compound & system & functional & e²Qq/h (¹⁴N) [MHz] & Voronoi atomic spin population ρ [electrons] \\
\hline
h-boron nitride & V$_{N}$-Mg$_{B}$ pair, at the measured lattice, charge -1, spin 1/2, about Cs symmetry, nucleus: N with 3 B at 1.44 to 1.45 Å, 3.48 Å from the atom with the most spin, mean of 2 alike & r2SCAN on HSE06 geometries & -0.08 & 0.015 \\
w-aluminium nitride & Sc$_{Al}$-B$_{Al}$ pair, charge +1, spin 1/2, about Cs symmetry, nucleus: N with 4 Al at 1.87 to 1.90 Å, 2.91 Å from the atom with the most spin, mean of 2 alike & r2SCAN on HSE06 geometries & 0.17 & 0.047 \\